DFT results

At the r²SCAN+rVV10 level, a single Cl atom on pristine freestanding graphene (remark: r2SCAN+rVV10 missed the one such barrier measured; bonds of the sheet break open) shows a ΔE from the free atom to the saddle point for through-sheet diffusion of 12.80 eV and a transition-state energy for crossing the sheet vs. ½ Cl2 of 14.09 eV. At the r²SCAN+rVV10 level, isolated Cd atom on defective free-standing ML InSe (one V_Se, upper face) (remark: this method missed its lab check) shows an energy at the top of the pass-through barrier, relative to the atom far from the sheet of 0.90 eV, an energy at the through-sheet saddle point with respect to bulk cadmium of 2.23 eV and a relative energy of the pass-through transition state (zero: adatom on pristine sheet) of 1.09 eV. According to rev-vdW-DF2 on r²SCAN+rVV10 geometries, one Nb atom on free-standing monolayer 1H-WSe2 with a vacancy of one W and all its six Se neighbours (remark: the same calculation in r2SCAN+rVV10 missed its lab check; the top is a crossing of two electronic states; includes a lasting relaxation of the sheet; the empty opening is metastable) has an energy at the top of the pass-through barrier, relative to the atom far from the sheet of -8.21 eV and a relative energy of the pass-through transition state (zero: adatom on pristine sheet) of -6.23 eV. At the r²SCAN+rVV10 level, one N atom on free-standing graphene with a divacancy rebuilt as three pentagons and three heptagons (remark: r2SCAN+rVV10 missed the one such barrier measured; bonds of the sheet break open) shows a ΔE from the free atom to the saddle point for through-sheet diffusion of -3.56 eV, a transition-state energy for crossing the sheet vs. ½ N2 of 1.21 eV and an ETS for crossing the sheet vs an adatom on the pristine sheet of -3.11 eV. According to r²SCAN+rVV10, one H atom on free-standing graphene with a single C vacancy whose 3 rim atoms are replaced by N (remark: not checked against measurements; roughly relaxed, and needn't be a minimum or a saddle) has an energy versus the free atom at the pore neck of the widest channel of -4.62 eV. According to r²SCAN+rVV10, one Br atom on free-standing graphene with a four-atom hole (one C and its three neighbours) (remark: not checked against measurements; roughly relaxed, and needn't be a minimum or a saddle) has an energy versus the free atom at the pore neck of the widest channel of 2.06 eV. At the r²SCAN+rVV10 level, a single F atom on pristine freestanding graphene (remark: r2SCAN+rVV10 missed the one such barrier measured; bonds of the sheet break open) shows a ΔE from the free atom to the saddle point for through-sheet diffusion of 7.77 eV and a transition-state energy for crossing the sheet vs. ½ F2 of 8.61 eV. According to r²SCAN+rVV10, one silicon atom on free-standing single-layer hexagonal BN containing a single boron vacancy (remark: r2SCAN+rVV10 missed the one such barrier measured) has a ΔE from the free atom to the saddle point for through-sheet diffusion of -9.61 eV and an ETS for crossing the sheet vs an adatom on the pristine sheet of -8.86 eV. According to RPBE on r²SCAN+rVV10 geometries, one Pt adatom on free-standing monolayer 1H-MoS2 with two S vacancies, one per face at the closest possible separation, under 2% biaxial tensile strain (remark: the same calculation in r2SCAN+rVV10 missed its lab check; the top is a crossing of two electronic states) has an energy at the top of the pass-through barrier, relative to the atom far from the sheet of -2.73 eV and a relative energy of the pass-through transition state (zero: adatom on pristine sheet) of -0.45 eV. According to HSE06+rVV10 on r²SCAN+rVV10 geometries, one Sc atom on free-standing graphene with a six-atom hole (one ring) whose 6 rim atoms each carry one F (remark: the same calculation in r2SCAN+rVV10 missed its lab check) has an energy at the top of the pass-through barrier, relative to the atom far from the sheet of -1.47 eV and a relative energy of the pass-through transition state (zero: adatom on pristine sheet) of -0.27 eV. According to RPBE-D3(0) on r²SCAN+rVV10 geometries, the system of one B atom and an unsupported 1H-WS2 monolayer with one vacant S site in its upper face (remark: r2SCAN+rVV10 missed the one such barrier measured; bonds of the sheet break open; partly strain, at r2SCAN+rVV10's lattice constant) has a ΔE from the free atom to the saddle point for through-sheet diffusion of -1.95 eV and an ETS for crossing the sheet vs an adatom on the pristine sheet of 0.08 eV.